## olivine-type Mg2SiS4 (space group Pnma)
r2SCAN with the gap of HSE06, with independent particles results
film's extinction coefficient k at 193 nm: 1.15
film's refractive index n at 193 nm: 3.18

## Ga2Au4Na (space group #14)
r2SCAN, with independent particles results
film's extinction coefficient k at 193 nm: 1.46
film's refractive index n at 193 nm: 1.23

## SrAu8Bi3 (space group R3m)
r2SCAN+rVV10, with independent particles results
film's extinction coefficient k at 193 nm: 1.92
film's refractive index n at 193 nm: 1.24
thickness for an optical density of 3 at 193 nm: 58 nm

## Co6Si2B (space group P-62m)
r2SCAN, with independent particles results
film's extinction coefficient k at 193 nm: 2.02
film's refractive index n at 193 nm: 2.29

## In2BiTe (space group R-3m)
r2SCAN, with independent particles results
film's extinction coefficient k at 193 nm: 1.76
film's refractive index n at 193 nm: 1.13

## Bi4GeSe4 (space group #164)
r2SCAN+D4, with independent particles results
film's extinction coefficient k at 193 nm: 1.37
film's refractive index n at 193 nm: 0.68

## GaCdTb (space group #189)
r2SCAN, with independent particles results
film's extinction coefficient k at 193 nm: 2.12
film's refractive index n at 193 nm: 1.09

## LaAuCd (space group P-62m)
r2SCAN, with independent particles results
film's extinction coefficient k at 193 nm: 1.63
film's refractive index n at 193 nm: 1.28